DFT results

| compound | symmetry | system | theory | cell volume per atom [Å3/atom] |
|---|---|---|---|---|
| Sb4TeSe3Cl4 | P3m1, #156 | -2.4% (0001) biaxial strain | rVV10 | 28.8 |
| NaCaIrH6 | P4/nmm, #129 | - | r2SCAN | 10.6 |
| magnesium cyanamide | R-3m, #166 | [0001] axis strained uniaxially by -3% | TM | 10.6 |
| CsKZn2Sb2 | P-3m1, #164 | - | PBEsol | 32.9 |
| Rh2NiCuAl4 | Amm2, #38 | at a pressure of 10 GPa | PBEsol | 12.2 |
| Hf2CoSi2 | C2/m | - | PBEsol | 15.3 |
| Sn5STe4 | R-3m, #166 | +1% (10-10) biaxial strain | GAM | 35.8 |
| Sc4Ag2MgAl | R-3m, #166 | [11-20] axis strained uniaxially by +1.5% | r2SCAN | 20.8 |